Crystal; Symmetry; System; Functional; Surface energy of the most stable (130) termination in the N-rich limit [J m-2]; (130) work function (most stable termination, N-rich limit) [eV]
hafnium nitride (Hf4N5); I4/m; face: (1 3 0), rich: N; DFT (r2SCAN); 1.39; 2.62